Computed values

DD-PBE0 on HSE06 geometries run on 4H-SiC, O-on-C substitution adjacent to a B-on-Si substitution (O_C–B_Si), 4H polytype, charge 0, spin 1/2, on the hexagonal site of C and the quasi-cubic site of Si, about Cs symmetry, nucleus: C with 4 Si at 1.88 to 1.92 Å, 4.41 Å from the atom with the most spin finished: carbon-13 contact hyperfine coupling = 27.6 MHz, anisotropic ¹³C HFC A_aniso (A∥ = A_iso + 2A_aniso) = 1.17 MHz, atomic spin population (Voronoi partitioning) = 0.015 electrons